Simulation summary

[PBEsol] gallium at the Σ3 (111)[1-10] symmetric tilt grain boundary in fcc copper, areal solute density 1/0.66 nm⁻² (remark: the same calculation in r2SCAN missed its lab check): segregation energy from a substitutional site in bulk Cu (negative if bound) (most stable site) = 0.00 eV